DFT results

TaCl4I + HI → TaCl3I2 + HCl protolysis transition state in the gas phase, singlet path by ωB97X-D3(BJ) -> d(Ta–Cl) of the breaking bond 2.53 Å, Mayer bond order (MBO) of the Ta–Cl bond being broken 0.66, d(H–I) of the breaking bond 1.82 Å, Mayer bond order (MBO) of the H–I bond being broken 0.56, d(Ta–I) of the forming bond 2.92 Å, Mayer bond order of the developing tantalum–iodine bond 0.59